Simulation summary

gaseous Sc(CH3CH(CH3)O)Br2
functional: ωB97X-D3(BJ)
total dipole moment: 4.01 D

amorphous mixed oxide of indium, gallium and zinc in the atomic proportions 3:1:2, Zn atom (bonded to 4 O; 3.42 Å from the defect) at an O vacancy (charge +2; the missing O was bonded to 2 In, 1 Ga and 1 Zn; nearest metals In at 1.9 Å, Ga at 2.0 Å, In at 2.6 Å, In at 2.9 Å and Zn at 3.2 Å)
functional: r2SCAN
remark: not checked against measurements; a learned potential made the glass; includes a lasting rearrangement of the glass; without the cell's charged background, about 0.2 eV higher per unit of positive charge; with the core hole its sign may differ
Zn 1s XPS binding energy shift (initial-state approximation) referenced to the mean of all Zn sites in the defect-free film: 0.11 eV
change in the atom's initial-state Zn 1s binding energy on introducing the defect: -0.02 eV

ruthenium (P6_3/mmc, hexagonal), B_i-H_i defect pair, 96-site cell, pair separation 4.70 Å, no common host neighbours, B with 6 and H with 6 Ru neighbours
functional: r2SCAN
remark: not checked against measurements
binding energy (positive for attraction): -0.015 eV

Al-substituted Pbca ZrO2 (antipolar orthorhombic), Al/(all cations) = 12.5%, compensating O vacancy site fraction = 3.12%, in-plane lattice fixed to the polar phase's (111) plane at -2% biaxial strain, most stable orientation of this phase, one Zr28Al4O62 special quasirandom structure
functional: r2SCAN+rVV10
remark: not checked against measurements
calculated energy band gap (counting any defect levels): 4.03 eV

amorphous mixed oxide of indium, gallium and zinc in the atomic proportions 4:1:1, O atom (neighbours In at 2.04 Å (which has 4 O), In at 2.07 Å (5 O), In at 2.15 Å (5 O); 2.82 Å from the defect) at interstitial H (charge -1; as H on metal; nearest metals Zn at 1.7 Å, In at 1.8 Å, Ga at 2.8 Å, In at 3.3 Å and In at 3.4 Å)
functional: r2SCAN
remark: not checked against measurements; a learned potential made the glass; usually not the lowest form at this charge; without the cell's charged background, about 0.2 eV higher per unit of positive charge; with the core hole its sign may differ
O 1s XPS binding energy shift (initial-state approximation) referenced to the mean of all O sites in the defect-free film: -0.14 eV
change in the atom's initial-state O 1s binding energy on introducing the defect: 0.30 eV

Ta(110) (clean surface), O atom (in C5O5W; bonded to C; one of 2 alike) of reacted W(CO)6 (split into C5O5W (on Ta) and CO (on Ta)), surface concentration Γ = 0.81 nm⁻²
functional: r2SCAN on r2SCAN+rVV10 geometries
remark: other products may be lower
O Bader charge (ground state): -1.13 e
peak-to-peak variation of the initial-state oxygen 1s shift among like atoms: 0.29 eV

indium phosphide, oxygen on the phosphorus site complexed with oxygen on the phosphorus site, charge +1, spin 1/2, about Cs symmetry, nucleus: P with 4 In at 2.56 to 2.63 Å, 4.46 Å from the atom with the most spin, mean of 2 alike
functional: r2SCAN on HSE06 geometries
remark: this charge is never the stable one; the isotropic part lacks core polarization
isotropic ³¹P hyperfine coupling constant: 38.1 MHz
axial hyperfine parameter b of phosphorus-31 (with A∥ = a + 2b): 5.82 MHz

gallium phosphide, iridium on the gallium site, total magnetic moment 3 μB for q = -1 and 2 μB for q = -2
functional: HISS
remark: the spin is unsure
mass-weighted structural difference ΔQ = (Σ m_i ΔR_i²)^½ between charge states -1 and -2: 2.64 amu^½ Å
largest atom displacement on changing charge state, -1/-2: 0.14 angstrom

MgO (Fm-3m), Ni migration by the interstitial mechanism, path: the lowest for long-range travel, charge +2
functional: r2SCAN
remark: not checked against measurements
diffusion barrier: 0.33 eV

monoclinic ZrO2 (P21/c), F on O's site next to Nb on Zr's site, charge 0, spin 1, on the O site with 3 Zr at a mean 2.09 Å, about C1 symmetry, nucleus: Nb with 6 O at 2.09 to 2.28 Å and 1 F at 2.22 Å, part of the defect and with the most spin
functional: HSE06
remark: transition-metal guests' couplings missed their lab check; the orbital term is left out, and may be large
dipolar ⁹³Nb hyperfine coupling T (A∥ = A_iso + 2T): -25.4 MHz

a-Ga-Zn-O (cation ratio Ga:Zn = 5:1), O atom (neighbours Ga at 1.81 Å (which has 4 O), Ga at 1.83 Å (4 O), Ga at 2.23 Å (5 O)), quenched structure 6, no defects, broadening of 1 eV, energy axis shifted so the ZnO peak matches experiment
functional: r2SCAN with a full core hole
remark: such values missed their lab check; a learned potential made the glass
leading-edge position of the O K-edge XAS at σ_abs = 0.25 Mb: 532.18 eV
center of gravity of the O K-edge absorption from 528 to 548 eV: 538.55 eV
O K-edge XAS peak position (1st of 3 peaks): 534.2 eV
E_peak (O K-edge XAS, 2nd of 3 peaks): 536.3 eV
energy position of peak 3 of 3 in the O K-edge absorption spectrum: 538.2 eV

nitrided SiO2/4H-SiC (polar faces), Si atom (bonded to 4 O at 1.59 to 1.66 Å; 2.4 Å from the defect's centre; 3.1 Å into the amorphous SiO2 from the interface at the C face (000-1) of 4H-SiC) at an O vacancy (charge +1; spin moment 1 μB; 5.4 Å into the amorphous SiO2 from the interface at the C face (000-1) of 4H-SiC) in a stack
functional: HSE06 ΔSCF
remark: atoms' shifts narrowly missed their lab check; one small model of the interface; the mean of any spin-split line; the carrier is trapped on other atoms nearby; the frozen core made Si's shifts 12% too large in test molecules
Si 2p core-level shift relative to the same atom in the defect-free structure: 0.13 eV